First-principles data

Q: What does DFT (PBE) give for BiSbTe3 [C2] (remark: doubtful)?
A: The hole mass (harmonic mean over directions) is 0.463 m_e.
As measured, BiSbTe3 (R-3m) has a hole mass of 0.14 m_e (single crystal, cyclotron mass, field normal to sample surface, p-type metallic sample, Shubnikov-de Haas oscillations).

Q: What does r2SCAN meta-GGA give for RbKCa2F6 [Fm-3m] (+2% [001] uniaxial strain) (remark: doubtful)?
A: The hole mass (harmonic mean over directions) is 3.767 m_e.

Q: What does PBE+D3(BJ) give for CdZn2S2Se [P3m1] (+2.4% (0001) biaxial strain)?
A: The hole mass (harmonic mean over directions) is 0.335 m_e.

Task: estimate the DFT (PBE) result for a freestanding sheet of W2Mo2Se3STe4 (remark: doubtful).
Answer: hole mass (harmonic mean over directions) 0.724 m_e

Task: estimate the DFT (PBEsol) result for ThHf2O6 [P-31m] (remark: doubtful).
Answer: hole mass (harmonic mean over directions) 1.863 m_e

Task: estimate the PBE+D3 result for Mg3Zn5S4Se4 [Pm] (+0.75% [010] uniaxial strain).
Answer: hole mass (harmonic mean over directions) 0.394 m_e

Task: estimate the DFT (PBE) result for NaP2BiSe6 [P21].
Answer: hole mass (harmonic mean over directions) 1.286 m_e

Task: estimate the DFT (PBEsol) result for 14H-silicon carbide (-1.2% (0001) biaxial strain).
Answer: hole mass (harmonic mean over directions) 0.747 m_e, energy relative to the unstrained cell 6.330 meV/atom and mean in-plane stress, positive in tension -7.511 GPa
In experiments on SiC (6H, P63mc), the hole mass is 1 m_e (p-type, Hall measurements).

Q: What does DFT (PBE) give for SiGe3O8 [P3m1] (remark: doubtful)?
A: The hole mass (harmonic mean over directions) is 2.050 m_e.

Task: estimate the DFT (PBE) result for WMo3S4Se4 [Pm].
Answer: hole mass (harmonic mean over directions) 0.883 m_e

Q: What does TPSS give for ScTlS2 [P63/mmc]?
A: The hole mass (harmonic mean over directions) is 0.335 m_e.

Q: What does DFT (PBEsol) give for GaAlN2 [P3m1] ((0001) biaxial strain, ε_∥ = +2.4%, ε_⊥ = 0)?
A: The hole mass (harmonic mean over directions) is 0.536 m_e, the energy relative to the unstrained cell is 18.10 meV/atom and the mean in-plane stress, positive in tension is 10.69 GPa.

Q: What does r2SCAN meta-GGA give for Sr2AlTaO6 [P4/mmm] (remark: doubtful)?
A: The hole mass (harmonic mean over directions) is 1.378 m_e.

Q: What does rVV10 give for CrMo3O12 [Pm] (-0.5% [010] uniaxial strain)?
A: The hole mass (harmonic mean over directions) is 1.831 m_e, the energy relative to the unstrained cell is 0.150 meV/atom and the uniaxial stress, positive in tension is -0.889 GPa.

Q: What does MS2 give for MgAg2SiO4 [I-4] (remark: doubtful)?
A: The hole mass (harmonic mean over directions) is 2.323 m_e.

Q: What does DFT (PBE) give for silver tantalate [Pm-3m] (+4.5% (001) biaxial strain)?
A: The hole mass (harmonic mean over directions) is 1.614 m_e, the energy relative to the unstrained cell is 63.20 meV/atom and the mean in-plane stress, positive in tension is 16.48 GPa.

Task: estimate the DFT (PBE) result for LaYAl2O6 [I-42m] (remark: doubtful).
Answer: hole mass (harmonic mean over directions) 1.120 m_e

Q: What does DFT (PBE) give for Zn2SnGeO6 [R3] (remark: doubtful)?
A: The hole mass (harmonic mean over directions) is 2.459 m_e.

Q: What does AM05 give for gallium fluoride [R-3c] (remark: doubtful)?
A: The hole mass (harmonic mean over directions) is 4.630 m_e.

Task: estimate the DFT (PBE) result for Ti2Si3C5 [R3m].
Answer: hole mass (harmonic mean over directions) 0.747 m_e

Task: estimate the DFT (PBE) result for AgYO2 [R-3m].
Answer: hole mass (harmonic mean over directions) 1.219 m_e

Task: estimate the DFT-LDA result for MgCd4ZnTe6 [Cm] ((001) biaxial strain, ε_∥ = +1%, ε_⊥ = 0).
Answer: hole mass (harmonic mean over directions) 0.165 m_e

Task: estimate the DFT-LDA result for alpha-cristobalite-like carbon dioxide (-3.6% (001) biaxial strain).
Answer: hole mass (harmonic mean over directions) 1.403 m_e

Q: What does r2SCAN+rVV10 give for PZT 50/50 [Pmm2] (remark: doubtful)?
A: The hole mass (harmonic mean over directions) is 0.578 m_e.